We ran PET-OMat-S (machine-learned potential) on Ag1 Cu2 Ga1 [F4̄3m] and found that its lowest optical phonon frequency at Γ (imaginary shown as negative) is 120.0 cm-1.
We ran PET-OMAD-S (machine-learned potential) on orthorhombic ZnSiN2 [Pna21] (+3% uniaxial strain along [010]) and found that its ΔE vs. the undeformed cell is 7.943 meV atom⁻¹ and its uniaxial stress (tension positive) is 8.038 GPa.
We ran LDA on Ga2 Li1 Ni1 [Fm3̄m] and found that its elastic stiffness coefficient c44 is 103.6 GPa, its Hill-averaged Poisson ratio is 0.302, its isotropic aggregate VP is 5.166 km/s, its polycrystalline shear wave velocity is 2.751 km/s and its θD from the mean sound velocity is 400.0 K.
When ordered In₀.₅Ga₀.₅Te [R3m] is calculated with PBE+D3(BJ), the atomic volume is 32 A^3/atom.
When Au2 F2 O5 Pb3 [I4/mmm] is calculated with PBEsol, the density of electronic states g(E) within roughly 0.4 eV on either side of the Fermi level is 0.141 states/eV per atom.
When wurtzite CdS is calculated with r2SCAN, the Voigt–Reuss–Hill shear modulus is 16.87 GPa, the E_Hill is 46.29 GPa, the elastic stiffness coefficient c11 is 84.33 GPa, the elastic stiffness coefficient c12 is 51.90 GPa and the elastic stiffness coefficient c13 is 44.65 GPa. Experiment gives it a shear modulus of 15 GPa (hexagonal, 293 K, polycrystal average from single-crystal data), a Young's modulus of 42 GPa (hexagonal, polycrystal, 293 K), a C11 of 83.1 GPa (wurtzite), a C12 of 52.08 GPa (hexagonal, single crystal, 298 K) and a C13 of 47.9 GPa.
When C1 Hf3 N3 V1 [Amm2] (spins alternating (100) planes) is calculated with PBE, the ρ is 11.84 g/cm³ and the nearest-neighbor distance averaged over all atoms is 2.203 Å.
We ran PBEsol on Pb1 S2 V1 [P6₃/mmc] and found that its atomic volume is 19 A^3/atom.